Simulation summary

HSE06 ΔSCF on r2SCAN+rVV10 geometries run on bare β-Si3N4(0001), C atom (in C3H9Si; bonded to 3 H and Si; C-Si 1.86 Å) of the adsorbed product of the step SiMe3(NMe2) → SiMe3* + NMe2*, coverage 0.67 per nm² (remark: its lab check passed, but had no case like this; the surface is metastable, as it has a lower form; the product may have lower forms) finished: C 1s BE (vs. E_vac of the adsorbate-free surface, one-point calibration to experiment) = 289.20 eV
PBEsol ΔSCF on r2SCAN+rVV10 geometries run on Si(100)-(2×1) with two H atoms per dimer, one at each end, C atom (in C5H3F6O2; bonded to 2 C and O) of reacted hexafluoroacetylacetone (enol) (turned into C5H3F6O2 (with H from the slab, on Si)), at a coverage of 0.85/nm² (remark: its lab check passed, but had no case like this; other products may be lower) finished: C 1s BE (vs. E_vac of the adsorbate-free surface, one-point calibration to experiment) = 291.57 eV
r2SCAN-D4/SMD//B3LYP-D4 run on breaking of the B-F bond on acid hydrolysis of the [B(OH)F₂-F]⁻ anion by H₃O⁺ in water, reactants plus 3 explicit H2O, etchant conc. 1 M, dissociative mechanism (remark: this method missed its lab check; the change with temperature is unreliable; rough, as its top isn't a saddle) finished: log10 of the per-bond transition state theory rate in s⁻¹ at 80 °C in 1 M etchant = 1.7, log10 of the per-bond transition state theory rate in s⁻¹ at 160 °C in 1 M etchant = 2.2
HSE06 on r2SCAN geometries run on amorphous In-Ga mixed oxide with a molar In-to-Ga ratio of 3:1, O atom (bonded to 3 In at 2.12 to 2.17 Å), no defects, quench #3 (remark: such values missed their lab check; a learned potential made the glass) finished: NQCC C_Q for ¹⁷O = 3.84 MHz
rev-vdW-DF2//r2SCAN+rVV10 run on fluorinated monoclinic HfO2(-111), with 18.3 F per nm², reaction Hf* + 4 F* + 3 C2H6(g) → Hf vacancy + HfF(C2H5)3(g) + 3 HF(g) at a top Hf atom (originally bonded to already come out onto the surface, 6.3 Å from its site, and has 6 F), in a rebuilt form of the surface, 1.31 nm² cell (remark: r2SCAN+rVV10 missed its lab check on which materials etch; the surface has many rebuilt forms, and lower ones may exist; the surface is metastable, as it has a lower form) finished: energy of the overall reaction per atom removed = 9.53 eV
ωB97M-V//ωB97X-D3(BJ) run on gaseous PdCl⁻, anion of: palladium monochloride finished: ground-state spin multiplicity (2S + 1) = 1
RPBE on r2SCAN+rVV10 geometries run on one Ga atom on suspended single-layer 1T-HfS₂ with a closest-spaced pair of V_S, one per face (remark: the same calculation in r2SCAN+rVV10 missed its lab check) finished: binding energy at the global-minimum site with respect to the free atom, positive if bound = 1.83 eV, energy of the most strongly bound site measured from the adatom state on the pristine sheet = 0.00 eV
DFT (r2SCAN) run on zinc-blende GaP [F-43m], C migration by the interstitial mechanism, path: the lowest for long-range travel, charge 0 (remark: not checked against measurements) finished: minimum eigenvalue of ΔPij = Pij(saddle) − ⟨Pij(ground state)⟩, averaged over orientations, P being the elastic dipole tensor (positive for expansion) = -7.8 eV, middle principal value of the elastic dipole difference between the transition state and the orientational average of the ground state, positive for expansion = 0.2 eV, maximum eigenvalue of the elastic dipole difference P_saddle − ⟨Pgs⟩, with ⟨ ⟩ the average over orientations (positive = expansive) = 6.7 eV
r2SCAN+rVV10 run on freestanding ZrO₂ membrane with (011) faces and 12 cation layers, derived from the polar oIII polymorph (Pca2_1), polarization along c, 1 F⁻ adsorbed on the positive surface and 1 O replaced by F on the negative surface per 38 Å² cell (remark: not checked against measurements) finished: polar displacement ratio u_mid/u_bulk (mid-film component along u_bulk) = 104 %, mid-film cation–anion polar displacement (in-plane magnitude) = 0.206 angstrom, u_cation − u_anion at the slab center, projected on the normal pointing to the positive face = 0.220 angstrom
ωB97X-D3(BJ) run on gaseous AlH(SiH3)⁺, singlet, cation of: hydrido(silyl)aluminium finished: charge on the Al atom from Hirshfeld population analysis (HPA) = 0.84 e, Hirshfeld charge q of the H atom bonded only to the central Al = -0.07 e, net Hirshfeld charge of the SiH3 fragment = 0.23 e
r2SCAN ΔSCF on r2SCAN+rVV10 geometries run on O-terminated TiN(111) (1 ML of O on the sites of the next N layer, with H on one third of the O atoms), O atom (bonded to O, and to Ti of the surface; one of 2 alike) of intact adsorbed O2, at a coverage of 1.08/nm² (remark: its lab check passed, but had no case like this; an idealized termination; at best metastable, as a reacted form is lower; a bond of the surface opens) finished: O 1s BE (vs. EF, one-point calibration to experiment) = 531.44 eV
LDA on r2SCAN geometries run on niobium monoarsenide [I4₁md, no. 109], glide by [100] on the (010) slip plane, interlayer distance across the slip plane: 1.73 Å (remark: not checked against measurements) finished: unstable stacking energy, atoms relaxed only perpendicular to the fault plane = 2529 mJ/m²
PBEsol ΔSCF on r2SCAN+rVV10 geometries run on fluorinated β-Ga2O3(010), with 2.9 terminal F and 8.7 bridging F per nm², surface Ga atom (bonded to 3 O and F; 3.0 Å below the surface's top heavy atom; one of 4 alike) (remark: its lab check passed, but had no case like this; the surface is metastable, as it has a lower form) finished: Ga 2p3/2 BE shift from the substrate signal = 0.34 eV
ωB97M-V//ωB97X-D3(BJ) run on electron-attachment-induced fragmentation of vapor-phase RuO₃ into RuO₂⁻ and neutral O (remark: not checked against measurements; unsure, as CCSD(T) disagrees) finished: minimum energy thermochemically required for the reaction at 0 K = 1.61 eV
DFT (r2SCAN) run on amorphous InGaZnO4 (cooled at 270 K/ps), O atom (bonded to 1 In and 2 Zn; to 1 In and 3 Zn without the defect; 3.55 Å from the defect) at an O vacancy holding two H (charge +2; as one H on metal and a hydroxyl; the missing O was bonded to 2 In, 1 Ga and 1 Zn; nearest metals Ga at 1.7 Å, Zn at 2.2 Å, In at 2.3 Å, In at 2.3 Å and In at 3.7 Å) (remark: not checked against measurements; a learned potential made the glass; without the cell's charged background, about 0.2 eV higher per unit of positive charge; with the core hole its sign may differ) finished: initial-state O 1s core-level shift (CLS) from the mean O binding energy in the defect-free film = -0.19 eV, initial-state oxygen 1s core-electron binding energy minus that of the same atom without the defect = -0.23 eV
rev-vdW-DF2 run on loss of one H atom from adsorbed CCOH to the Ir(211) surface, leaving CCO* and H* (remark: this method missed its lab check) finished: activation barrier relative to the adsorbed reactant = 1.16 eV